First-principles data

[DFT-r2SCAN] tetragonal Au6CuIn2(110) surface [P42/mnm, No. 136], film 12.5 angstroms in thickness: surface formation energy = 0.87 J m⁻²
[HISS] monoclinic Y4AlCl5(010) surface [C2/m, No. 12], film 7.5 angstroms in thickness (remark: doubtful: it includes the strain energy of another functional's geometry): surface formation energy = 0.65 J m⁻²
[r²SCAN+SOC] tetragonal Ca3Y(101) surface [P4/nmm, No. 129], film 11.1 angstroms in thickness (remark: doubtful: it includes the strain energy of another functional's geometry): surface formation energy = 0.65 J m⁻²
[PET-OMat-S (machine-learned potential)] Fe5CoNi4 [P4/mmm], (110) surface, 3.5 Å film: surface formation energy = 2.43 J m⁻²
[PET-OMat-S (machine-learned potential)] tetragonal VPd(100) surface [P4/nmm, No. 129], film 18.3 angstroms in thickness: surface formation energy = 1.92 J m⁻²
[DFT (LDA)] monoclinic Mg2CdZnO4(010) surface [Cm, No. 8], film 6.7 angstroms in thickness (remark: doubtful: it includes the strain energy of another functional's geometry): surface formation energy = 1.38 J m⁻²
[MS1] CdSn4Te5 [I4/m], (100) surface, 4.9 Å film (remark: doubtful: it includes the strain energy of another functional's geometry): surface formation energy = 0.27 J m⁻²
[DFT-HSE06] tetragonal Fe5Pt4Pd(110) surface [P4/mmm, No. 123], film 3.8 angstroms in thickness (remark: doubtful: it includes the strain energy of another functional's geometry): surface formation energy = 1.94 J m⁻²
[DFT-r2SCAN] tetragonal Fe2Co2Ni(110) surface [I4mm, No. 107], film 6.9 angstroms in thickness: surface formation energy = 2.42 J m⁻²
[DFT-HSE06] orthorhombic Mg2Cd3S4Se(010) surface [Imm2, No. 44], film 8.2 angstroms in thickness: surface formation energy = 0.45 J m⁻²
[DFT-r2SCAN] tetragonal Pt2Ni(001) surface [I4/mmm, No. 139], film 11.0 angstroms in thickness: surface formation energy = 1.82 J m⁻²
[DFT-PBEsol] trigonal Ni2ZnAl2(0001) surface [P-3m1, No. 164], film 14.6 angstroms in thickness: surface formation energy = 1.78 J m⁻²
[PET-OMAD-S (machine-learned potential)] tetragonal SrHN(110) surface [I4mm, No. 107], film 10.6 angstroms in thickness: surface formation energy = 0.15 J m⁻²
[PET-OMAD-S (machine-learned potential)] orthorhombic Al2BAs3(100) surface [Imm2, No. 44], film 11.2 angstroms in thickness: surface formation energy = 0.71 J m⁻²
[DFT (LDA)] tetragonal WIr2In(110) surface [P4/mmm, No. 123], film 12.1 angstroms in thickness (remark: doubtful: it includes the strain energy of another functional's geometry): surface formation energy = 2.75 J m⁻²
[DFT-r2SCAN] tetragonal Ti5Mn4Fe(101) surface [P4/mmm, No. 123], film 11.5 angstroms in thickness (remark: doubtful): surface formation energy = 1.94 J m⁻²
[DFT (LDA)] tetragonal Si7C(100) surface [I-42m, No. 121], film 10.3 angstroms in thickness (remark: doubtful: it includes the strain energy of another functional's geometry): surface formation energy = 1.82 J m⁻²
[DFT-PBEsol] cubic IrIn2(110) surface [Fm-3m, No. 225], film 11.2 angstroms in thickness: surface formation energy = 1.12 J m⁻²
[DFT-r2SCAN] hexagonal YPt2Al(10-10) surface [P63/mmc, No. 194], film 7.5 angstroms in thickness: surface formation energy = 1.92 J m⁻²
[Stillinger-Weber (force field)] orthorhombic HgZn4S3Se2(100) surface [Imm2, No. 44], film 7.9 angstroms in thickness: surface formation energy = 0.96 J m⁻²
[PET-OMAD-S (machine-learned potential)] tetragonal CaZrIr2(110) surface [P4/mmm, No. 123], film 11.4 angstroms in thickness: surface formation energy = 1.58 J m⁻²
[PET-OMat-S (machine-learned potential)] monoclinic CdC4N2H4Cl2(100) surface [C2/m, No. 12], film 17.3 angstroms in thickness: surface formation energy = 0.06 J m⁻²
[DFT-r2SCAN] monoclinic BeTlCl3(110) surface [C2/m, No. 12], film 13.5 angstroms in thickness: surface formation energy = 0.13 J m⁻²
[DFT-PBEsol] perovskite LuGaO3(100) surface, film 11.0 angstroms in thickness: surface formation energy = 1.40 J m⁻²
[DFT (LDA)] Pd3Ni [P63/mmc], (0001) surface, 6.6 Å film (remark: doubtful: it includes the strain energy of another functional's geometry): surface formation energy = 2.04 J m⁻²
[DFT-PBEsol] Ti4MoBi [C2/m], (010) surface, 5.1 Å film: surface formation energy = 1.96 J m⁻²
[DFT-PBEsol] tetragonal NiAg2Zn5(100) surface [I4/mmm, No. 139], film 4.0 angstroms in thickness: surface formation energy = 1.19 J m⁻²
[PET-OMat-S (machine-learned potential)] cubic Cs2NaTiBr6(110) surface [Fm-3m, No. 225], film 15.4 angstroms in thickness: surface formation energy = 0.13 J m⁻²
[DFT-PBEsol] CuCd2InS4 [I-42m], (100) surface, 14.1 Å film: surface formation energy = 0.94 J m⁻²
[DFT-PBEsol] rhombohedral PdAu12In6(0001) surface [R-3, No. 148], film 8.0 angstroms in thickness: surface formation energy = 0.63 J m⁻²
[DFT (LDA)] cubic BaIr2(001) surface [P4332, No. 212], film 8.4 angstroms in thickness (remark: doubtful: it includes the strain energy of another functional's geometry): surface formation energy = 1.88 J m⁻²
[DFT-PBEsol] monoclinic SrSeO3(100) surface [P21/m, No. 11], film 12.6 angstroms in thickness: surface formation energy = 0.62 J m⁻²